DFT results

Q: What does r2SCAN give for cleavage fracture on (110) planes in IrO2 (iridium oxide) (P4_2/mnm) (rutile structure, cleaved between atomic layers 0.74 Å apart, both surfaces O-terminated) (remark: may be of another magnetic state)?
A: The unrelaxed separation energy at an opening displacement of 1.05 Å is 2.713 J m⁻², the unrelaxed separation energy at an opening displacement of 1.4 Å is 3.146 J m⁻², the unrelaxed separation energy at an opening displacement of 1.9 Å is 3.451 J m⁻², the unrelaxed separation energy at an opening displacement of 2.6 Å is 3.607 J m⁻², the unrelaxed separation energy at an opening displacement of 3.6 Å is 3.671 J m⁻² and the rigid separation energy in the large-separation limit is 3.692 J m⁻².

Task: estimate the r2SCAN result for La solute atom at the [1-10]-axis Σ3 symmetric tilt CSL boundary on the (111) plane of bcc Mo (one segregated atom for every 0.69 nm² of boundary) (remark: only its sign was checked against measurements).
Answer: free-surface minus interface segregation energy per solute atom (Rice-Wang, negative = embrittling), with the solute at its as-cleaved surface site -1.20 eV and areal change in separation energy caused by the solute, with no solute rearrangement to other sites on the fracture surface -0.28 J m⁻²